DFT results

Task: estimate the r2SCAN meta-GGA result for Ta substituting for Sc in Sc2IrAl [Fm-3m] (1 in 16).
Answer: substitution energy 1.19 eV

Q: What does N12 give for As(S) in AgBiSBr2 [Cmcm] (site fraction 1/6) (remark: doubtful: it includes the strain energy of another functional's geometry)?
A: The substitution energy is 1.13 eV.

Task: estimate the optB88-vdW result for Pb substituting for Sn in Sc2Pd2Sn [P4/mbm] (1 in 6) (remark: doubtful: it includes the strain energy of another functional's geometry).
Answer: substitution energy 0.47 eV

Q: What does GAM give for Si(As) (site 1 of 3) in GaAl6As7 [R3] (site fraction 1/28) (remark: doubtful: it includes the strain energy of another functional's geometry)?
A: The substitution energy is 1.73 eV.

Q: What does DFT (PBEsol) give for Bi substituting for Ta (next to 4 N and 2 O) in TaNO [C2/m] (1 in 16)?
A: The substitution energy is 7.13 eV.

Task: estimate the BEEF-vdW result for In(Zn) (site 5 of 6) in Cd2Zn6S5Te3 [P3m1] (site fraction 1/18) (remark: doubtful: it includes the strain energy of another functional's geometry).
Answer: substitution energy 1.43 eV

Task: estimate the r2SCAN meta-GGA result for S(O) (next to 2 Ge and 1 Si) in GeSiO4 [Cmmm] (site fraction 1/32).
Answer: substitution energy 6.64 eV

Task: estimate the r2SCAN meta-GGA result for Bi(Se) (6-fold site) in BaCu4Se3 [Cmcm] (site fraction 1/12).
Answer: substitution energy 1.64 eV